{"formula": "HCOO adsorbed on Ru(10-15)", "case": "1.35 nm² surface supercell", "xc": "optB88-vdW//rev-vdW-DF2", "remark": "a forced packing, past saturation", "average formation energy per adsorbate at a coverage of 11.8 nm⁻², relative to gas-phase H2O, CH4 and H2 [eV]": 1.46}
{"formula": "monoclinic zirconium(IV) oxide", "case": "La atom occupying a Zr lattice site (La_{Zr}), most favourable atomic arrangement for each defect charge", "xc": "DD-r²SCAN", "remark": "not checked against measurements", "lowest of the three principal elastic dipole components, charge -1, Fermi level pinned to the VBM (positive = lattice dilation) [eV]": 11.8, "intermediate principal double-force moment of the defect (elastic dipole, positive = expansive), charge -1, Fermi level at the top of the valence band [eV]": 19.3, "highest elastic dipole principal value for the defect with charge -1, Fermi level at the top of the valence band (expansion positive) [eV]": 24.5}
{"formula": "vacuum-separated HfO2 (110) slab containing 5 cation planes and constructed from the non-centrosymmetric orthorhombic structure (space group Pca2_1)", "case": "bulk P ∥ c, clean slab", "xc": "one-shot HSE06 on r²SCAN+rVV10 orbitals and geometries", "remark": "not checked against measurements", "surface energy (mean of both faces) [J/m^2]": 1.78, "relative energy with the bulk monoclinic (P21/c) phase set to zero [meV per cation]": 880.7, "ΔE_bulk of the parent phase relative to the m-phase (P21/c) [meV per cation]": 71.9}
{"formula": "gas-phase reaction Al(CH3)2Br → Al(CH2)Br + CH4", "xc": "optB88-vdW//PBE0-D3(BJ)", "remark": "not checked against measurements", "molar reaction enthalpy at 298 K [kJ mol⁻¹]": 264.9}
{"formula": "a-Si3N4 slab terminated by NH2 (4.3 nm⁻²) and NH (4.3 nm⁻²)", "case": "reaction N-[C2H6ClSi]* + Hf(NMe2)4 → N-Hf(NMe2)3* + [C2H6ClSi]NMe2 (Hf(NMe2)4 = tetrakis(dimethylamido)hafnium) at a full inhibitor layer of dichlorodimethylsilane (bound by SiMe2Cl2 + H* → SiC2H6Cl* + HCl; 2.6 per nm²), less one molecule per cell,, 1.16 nm² supercell, gas pressure 10 Pa", "xc": "transition-state theory on optB88-vdW//r²SCAN+rVV10", "remark": "not checked against measurements; a higher saddle may lie on the way; an unconfirmed saddle; its edge-sharing tetrahedra may be unusually reactive; one patch of a glass that a learned potential made; the slab has a lower form; with estimated vibrations", "log10(r_net / s⁻¹) per site at 150 °C, competing reactions neglected": -29.7, "log10(r_net / s⁻¹) per site at 250 °C, competing reactions neglected": -25.2, "log10(r_net / s⁻¹) per site at 350 °C, competing reactions neglected": -22.2}
{"formula": "CH3CH2CH(ads) → CH3CH2C(ads) + H(ads) on Al-terminated RuAl(100)", "xc": "optB88-vdW//rev-vdW-DF2", "remark": "not checked against measurements", "energy of reaction with all species adsorbed separately [eV]": 0.73}
{"formula": "gas-phase DI channel e⁻ + CFI3 → 2e⁻ + CI3⁺ + F", "xc": "ωB97M-V//ωB97X-D3(BJ)", "0 K thermochemical limit for the reaction [eV]": 11.81}
{"formula": "pristine (0001) face of the α polymorph of Al2O3", "case": "ordered monolayer of the sulfonic acid C4H10O3S (R-SO3H → RSO3* + H*, R = butyl, H* on a surface anion), 1-molecule cell, 2.56 molecules/nm²", "xc": "rev-vdW-DF2", "remark": "this kind of calculation missed its lab check; such tilts were far too large", "chain tilt angle from the surface normal [°]": 105}
{"formula": "gas-phase bond fission of MoCl6 yielding MoCl5 + Cl", "xc": "ωB97M-V//ωB97X-D3(BJ)", "remark": "not checked against measurements; far from the other functionals", "energy required to break the bond at T = 0 K [eV]": 0.92}
{"formula": "CH3C(NH)NH2 adsorbed on Al/Co-terminated CoAl(110)", "xc": "r²SCAN+rVV10//rev-vdW-DF2", "remark": "the same calculation in rev-vdW-DF2 missed its lab check; the slab's lower magnetic state isn't used", "adsorption energy, with more negative values meaning stronger binding [eV]": -2.14, "reaction energy to form it from the gases CH4, NH3 and H2 [eV]": 1.04}
{"formula": "aqueous cleavage of the Si-H bond of Si(BH3⁻)(SiH3)(OH)-H (a cluster model of silicon with boron) by HF2⁻", "case": "direct reaction in 1 M etchant without forming an adduct, 3 extra explicit solvent waters", "xc": "ωB97M-V/C-PCM//B3LYP-D4", "remark": "this method missed its lab check; the change with temperature is unreliable; continuum solvation is poor at so high a charge", "lg(k/s⁻¹) per bond from Eyring theory at 80 °C and c(etchant) = 1 mol/L": -3.9}
{"formula": "cubic diamond (carbon)", "case": "substitutional Ce dopant (Ce_{C})", "xc": "G₀W₀@r²SCAN + r²SCAN relaxation energies", "remark": "not converged with the cell's size; less sure for a partly filled d or f shell; the host's gap may be too narrow; not checked against measurements", "charge-state transition level (-1/0) referenced to the VBM [eV]": 5.28}
{"formula": "gas-phase ion-pair formation e⁻ + ZnEt2(NH3) → ZnEt(NH3)⁺ + C2H5⁻ + e⁻", "xc": "ωB97M-V//ωB97X-D3(BJ)", "remark": "not checked against measurements", "0 K thermochemical limit for the reaction [eV]": 8.06}
{"formula": "wurtzite AlN doped with 41.7% In on the cation sites", "case": "zero stress, single Al28In20N48 SQS, homogeneous polarization switching via the nonpolar h-BN-like phase", "xc": "r²SCAN+rVV10", "remark": "this method missed its lab check; real films switch at far lower fields", "Ec,int from the path's maximum slope, forward direction [MV/cm]": 35.4, "Ec (intrinsic, max. path slope, backward) [MV/cm]": 35.9}
{"formula": "zinc-blende carborundum", "case": "N interstitial defect (N_{i}), 3C polytype, charge +2, spin 1/2, about C2v symmetry, nucleus: C with 4 Si at 1.83 to 1.90 Å, 2.72 Å from the atom with the most spin, mean of 4 alike", "xc": "PBEsol on HSE06 geometries", "¹³C isotropic hyperfine parameter a_iso [MHz]": 7.53, "¹³C anisotropic hyperfine parameter b (A∥ = a + 2b) [MHz]": 2.12, "net spin within the atom's Voronoi cell [electrons]": 0.018}
{"formula": "α-quartz SiO2", "sg": "P3221", "case": "vacancy of O next to interstitial H, charge 0, spin 1/2, about C1 symmetry, nucleus: O with 2 Si at 1.62 to 1.64 Å, 1.64 Å from the atom with the most spin", "xc": "PBEsol on HSE06 geometries", "remark": "this charge is never the stable one", "¹⁷O Fermi contact term [MHz]": -50.0, "¹⁷O axial hyperfine parameter b with A∥ = a + 2b [MHz]": -11.7, "eQV_zz/h at the ¹⁷O nucleus [MHz]": -4.49, "net spin within the atom's Voronoi cell [electrons]": 0.073}